Calculations on the reaction [C4H9S]* + Mo(C6H6)2 → [C4H9S]Mo(C6H6)* + C6H6 at a full inhibitor layer of butanethiol (bound by BuSH → C4H9S* + ½ H2; 6.1 per nm²) on pristine W(110) (supercell area 1.48 nm², p_gas = 10 Pa) with transition-state theory on rev-vdW-DF2//r2SCAN+rVV10 (remark: not checked against measurements; from a constrained structure, not a true saddle; with estimated vibrations) yield a lg(k/s⁻¹) for the reaction starting from the adsorbed state, 250 °C of -77.1. Calculations on the reaction MoCl5 → MoCl4* + Cl* at a full inhibitor layer of butanal (bound by butanal → C4H7O* + ½ H2; 6.1 per nm²) on pristine Co(0001) (supercell area 1.47 nm², p_gas = 10 Pa) with transition-state theory on r2SCAN+rVV10 (remark: not checked against measurements; an unconfirmed saddle; the adsorbed precursor is ionized, so this holds only at about one per cell; the inhibitors move aside, over an unknown barrier; with estimated vibrations) yield an Arrhenius activation energy at 400 °C, relative to the adsorbed state of 2.14 eV, a base-10 logarithm of the Arrhenius A factor for reaction from the adsorbed precursor state in s⁻¹ at 400 °C of 12.1, a lg(k/s⁻¹) for the reaction starting from the adsorbed state, 400 °C of -3.9 and a log10(r_fwd / s⁻¹) per site at 400 °C, reverse reaction neglected of -8.6. Calculations on the reaction Mo(MeCp)(CO)2(NO) → Mo(MeCp)(CO)(NO)* + CO (Mo(MeCp)(CO)2(NO) = dicarbonyl(methylcyclopentadienyl)(nitrosyl)molybdenum) on amorphous MoO3 with 4.1 OH per nm² (a model of molybdenum's native oxide) (1.46 nm² cell, gas at 10 Pa) with transition-state theory on rev-vdW-DF2//r2SCAN+rVV10 (remark: this method missed its lab check on sticking probabilities; an upper limit; from a constrained structure, not a true saddle; one patch of a glass that a learned potential made; other bonds change too; with estimated vibrations) yield a log₁₀ of the net reaction rate per surface site (s⁻¹) at 150 °C, side reactions ignored of -2.0, a log₁₀ of the net reaction rate per surface site (s⁻¹) at 250 °C, side reactions ignored of -1.3, a log₁₀ of the net reaction rate per surface site (s⁻¹) at 350 °C, side reactions ignored of -1.0 and a log₁₀ of the net reaction rate per surface site (s⁻¹) at 450 °C, side reactions ignored of -1.0. With r2SCAN+rVV10, we obtain for (1-ethyl-1,4-cyclohexadiene)(ethylbenzene)ruthenium adsorbed on a full inhibitor layer of butanethiol (bound by BuSH → C4H9S* + ½ H2; 6.1 per nm²), less one molecule per cell, on bare Cu(111) (1.48 nm² cell) a closest-contact distance r_min from adsorbate H to inhibitor H of 2.19 Å, a height of the precursor's Ru relative to the undisturbed layer's topmost non-H atom of 2.9 Å and a net charge of the adsorbed molecule by Bader charge analysis of 0.01 e. Calculations on the reaction N-H* + Rh(acac)3 → N-Rh(acac)2* + Hacac (Rh(acac)3 = tris(acetylacetonato)rhodium) on a-Si3N4 with 4.3 NH2/nm² and 4.3 NH/nm² (in-plane cell area 2.33 nm²) with r2SCAN+rVV10 (remark: not checked against measurements; its edge-sharing tetrahedra may be unusually reactive; one patch of a glass that a learned potential made; the slab has a lower form) yield a ΔE_rxn (separated reactants → adsorbed products) of -0.13 eV, an E(separated products) − E(separated reactants) of 1.22 eV and a product desorption energy of 1.35 eV. With transition-state theory on r2SCAN+rVV10, we obtain for (ethylcyclopentadienyl)(pyrrolyl)ruthenium adsorbed on a full inhibitor layer of acetic acid (bound by AcOH → C2H3O2* + ½ H2; 5.6 per nm²) on bare TiN(100) surface (in-plane cell area 1.78 nm²) (remark: not checked against measurements; its electronic state is in doubt; with estimated vibrations) a 150 °C rate constant for desorption as the intact molecule, as log10(k/s⁻¹) of 12.1. Calculations on (benzene)(1,3-cyclohexadiene)ruthenium adsorbed on bare cubic TaN(100), distorted (1.54 nm² cell) with r2SCAN+rVV10 (remark: a structure isn't fully relaxed; crowded by its periodic images; the adsorbed molecule has a nearly broken bond; the ideal slab's distortion is peculiar to this cell) yield a Δμ per cell on adsorption (positive for positive end outward) of 0.02 e Å, a work-function shift on adsorption of -0.09 eV, a ΔE_ZPE of adsorption of -0.12 eV and an adsorption entropy from harmonic vibrational frequencies at 250 °C and 1 bar of -233 J/(mol K). Calculations on the reaction Mo(NtBu)2(NMe2)2 → MoC12H30N4(H)* (in which the surface's Si-H bond parts, with what it took from the surface in brackets; Mo(NtBu)2(NMe2)2 = bis(tert-butylimido)bis(dimethylamido)molybdenum) on silicon (100) surface, 2×1 dimer reconstruction, with one hydrogen atom on each dimer atom (in-plane cell area 2.36 nm²) with optB88-vdW//r2SCAN+rVV10 (remark: not checked against measurements) yield a ΔE_rxn (separated reactants → adsorbed products) of -0.61 eV. Calculations on bis(cyclopentadienyl)nickel adsorbed on amorphous SiO2 with 4.1 OH per nm² (1.45 nm² cell, gas at 10 Pa) with transition-state theory on optB88-vdW//r2SCAN+rVV10 (remark: not checked against measurements; one patch of a glass that a learned potential made; the slab has a lower form) yield a log10 θ_eq of the intact molecule at 250 °C, neglecting reactions of -3.2. With transition-state theory on optB88-vdW//r2SCAN+rVV10, we obtain for tricarbonyl(trimethylenemethane)ruthenium adsorbed on a full inhibitor layer of 3-hexyne (bound by hexyne + H* → C6H11*; 2.8 per nm²), less one molecule per cell, on wurtzite-type CoO(0001) surface with a bridging OH coverage of 5.7 nm⁻² (model of the native oxide of Co) (supercell area 1.40 nm², p_gas = 10 Pa) (remark: not checked against measurements; this method nearly closes the oxide's gap; with estimated vibrations) a log10 θ_eq of the intact molecule at 250 °C, neglecting reactions of -6.7. Calculations on the reaction [C4H9Si]H* + Ru(EtCp)2 → [C4H9Si]Ru(EtCp)* + EtCpH (Ru(EtCp)2 = bis(ethylcyclopentadienyl)ruthenium) at a full inhibitor layer of butylsilane (bound by SiH3(nBu) → SiC4H10* + H2; 6.3 per nm²), less one molecule per cell, on pristine Ru(0001) (supercell area 1.57 nm², p_gas = 10 Pa) with transition-state theory on rev-vdW-DF2//r2SCAN+rVV10 (remark: not checked against measurements; from a constrained structure, not a true saddle; the reference layer relaxed to a lower form; with estimated vibrations) yield a lg(k/s⁻¹) for the reaction starting from the adsorbed state, 250 °C of -70.1. With transition-state theory on rev-vdW-DF2//r2SCAN+rVV10, we obtain for the reaction Mo(PhEt)2 → Mo(PhEt)* + PhEt (Mo(PhEt)2 = bis(ethylbenzene)molybdenum) on amorphous InGaZnO4 with 6.9 OH/nm² (supercell area 1.16 nm², p_gas = 10 Pa) (remark: this method missed its lab check on sticking probabilities; a lower path may exist; an electron probably moves on adsorption; crowded by its periodic images; one patch of a glass that a learned potential made; the slab has a lower form) a log₁₀ of the net reaction rate per surface site (s⁻¹) at 150 °C, side reactions ignored of -5.8, a log₁₀ of the net reaction rate per surface site (s⁻¹) at 250 °C, side reactions ignored of -4.9, a log₁₀ of the net reaction rate per surface site (s⁻¹) at 350 °C, side reactions ignored of -4.2 and a log₁₀ of the net reaction rate per surface site (s⁻¹) at 450 °C, side reactions ignored of -3.8.